Computed values

PBE predicts that AgSi4 [Fmmm] (remark: doubtful: it includes the strain energy of another functional's geometry) has an E_form of 0.38 eV/atom.

r2SCAN+rVV10 gives ReMoO₆ [P4/mnc] (remark: doubtful: the cells may differ in a second way, such as a distortion that only some of them made, so their differences needn't come from the stated change) an E_form of -1.90 eV/atom.

PBEsol gives HfSnGe₄Si₂O₁₆ [C2/m] a mean atomic volume of 9.7 Å^3/atom.

SevenNet-0 (machine-learned potential) predicts that Bi₂FeAlO₆ [C2/m] has a mean atomic volume of 12.0 Å^3/atom.